Computed values

[DFT-PBE] RhPd2 in No. 12, -2.25% strain applied along the [100] axis: maximum distance from Rh to its first-shell neighbors = 2.808 Å, average strain perpendicular to the loading direction = 0.784 %
[DFT-PBE] RhSi in P21/c, -1.5% biaxial strain in the (001) plane: maximum distance from Rh to its first-shell neighbors = 3.096 Å, strain component in the direction normal to (001) = 2.056 %
[DFT-PBE] LiRh3 in No. 44, biaxial ε_∥ = -1.6%, (100) plane: maximum distance from Rh to its first-shell neighbors = 2.707 Å, strain component in the direction normal to (100) = 1.059 %
[DFT-PBE] LiAg3Rh2O6 in C2/m, +3% uniaxial strain along [001]: maximum distance from Rh to its first-shell neighbors = 2.011 Å, average strain perpendicular to the loading direction = -1.183 %
[DFT-PBEsol] Fe2RhCo in No. 65, biaxial ε_∥ = +1%, (100) plane: maximum distance from Rh to its first-shell neighbors = 2.898 Å, strain component in the direction normal to (100) = -1.204 %
[DFT-PBE] RuRh in No. 10, biaxial ε_∥ = +1.5%, (010) plane: maximum distance from Rh to its first-shell neighbors = 2.803 Å, strain component in the direction normal to (010) = -0.905 %
[DFT-PBEsol] Rh2NiCu2Al5 in No. 12, -1.6% strain applied along the [010] axis: maximum distance from Rh to its first-shell neighbors = 3.056 Å, average strain perpendicular to the loading direction = 0.440 %